HSE06 ΔSCF on r2SCAN geometries gives a Pd atom occupying a Hf lattice site in monoclinic HfO2 (charge -2, atom: O with 3 Hf at 2.03 to 2.15 Å, 3.1 Å from the defect) (remark: such values missed their lab check) an O 1s binding energy shift with respect to the corresponding site in the pristine bulk of -1.25 eV and an O 1s core-level binding energy shift relative to the average over O sites in the perfect crystal of -0.99 eV.
B2GP-PLYP-D3(BJ)//ωB97X-D3(BJ) gives the gas-phase dissociation tBuOH → (CH3)2COH + CH3 (parent molecule: tert-butanol) (remark: not checked against measurements) a bond dissociation energy D_0 of 3.50 eV.
transition-state theory on optB88-vdW//r2SCAN+rVV10 gives the reaction O-H* + GaMe3 → O-GaMe2* + CH4 (GaMe3 = trimethylgallium) at a full inhibitor layer of (dimethylamino)trimethylsilane (bound by SiMe3(NMe2) + H* → SiC3H9* + C2H7N; 2.7 per nm²) on OH-terminated amorphous Al2O3 (7.2 OH nm⁻²) (1.11 nm² cell, gas at 10 Pa) (remark: not checked against measurements; one patch of a glass that a learned potential made; the slab has a lower form; with estimated vibrations) an Arrhenius E_a of the reaction from the adsorbed state at 250 °C of 0.90 eV, a log10 of the rate constant from the adsorbed state in s⁻¹ at 250 °C of 1.3, a log k_b (base 10, backward reaction, s⁻¹) at 250 °C of -6.0, an activation energy from the local Arrhenius slope for gaseous product desorption at 250 °C of 0.11 eV, a log10[k_des(product) (s⁻¹)] at 250 °C of 11.4 and a log10 of the reaction probability per impingement at T = 250 °C of -8.6.
PBEsol predicts that polar orthorhombic (Pca21) HfO2 with Ba on 3.12% of the cation sites and compensating vacancies on 1.56% of the O sites (clamped to the polar phase's (111) plane at -2% biaxial strain, in its own lowest orientation, one quasi-random Hf31BaO63 cell) (remark: not checked against measurements) has a ΔE vs. polar Pca21 film of 0.0 meV per formula unit.